Computed values

With r2SCAN meta-GGA, we obtain for C15H14O3 in Pc an electronic band gap at the r2SCAN level without SOC of 2.42 eV.
Calculations on Cu7Zn2 in P-62m with r2SCAN meta-GGA yield an incompressibility of 147 GPa.
With r2SCAN meta-GGA, we obtain for Na2Mg(CO3)2 in R-3 an elastic stiffness constant C15 of 5.8 GPa.
With HSE06 hybrid DFT, we obtain for Sc3Pu(BO3)4 in C2 a calculated E_gap of 3.60 eV.